Simulation summary

| Crystal | Space group | System | Theory | Calculated band gap [eV] | experimental value |
|---|---|---|---|---|---|
| Sn3O2Br2 | #63 | - | HSE | 2.32 | - |
| Sn3Ag5PtLi3 | #156 | - | r²SCAN | 0.00 | - |
| calcite-type aluminium orthoborate | - | - | r²SCANh | 7.87 | - |
| MoTaAlO6 | #14 | - | HSE | 1.84 | - |
| K2ZrO3 | Pnma | - | G0W0 with spin-orbit coupling | 6.09 | - |
| CaNa3Cs4SbTe3 | #12 | - | r²SCAN+rVV10 | 1.80 | - |
| Li4Ga2RhTi4IrO16 | P21 | - | r²SCAN | 2.02 | - |
| Ti3P-type Ta3Si | - | - | GGA-PBEsol | 0.00 | Ta3Si (A15, Pm-3n): band gap = 0 eV (a metal, no gap) |
| ZnInAlO4 | Cmcm | - | HSE | 3.35 | - |
| W2VAlO10 | #81 | - | r²SCAN | 2.17 | - |
| Tc3Sb3As4 | #229 | - | HSE | 0.00 | - |
| GeSi38BC39As | #1 | - | HSE | 2.96 | - |
| W27C26O | #187 | nonmagnetic calculation | r²SCAN | 0.00 | - |
| barium metavanadate | #21 | - | HSE | 4.34 | - |
| La2AsO2 | P42/mnm | no spin | r²SCAN | 0.08 | - |
| X1-gadolinium orthosilicate | - | - | HSE | 6.50 | band gap = 5.95 eV (monoclinic, single crystal) |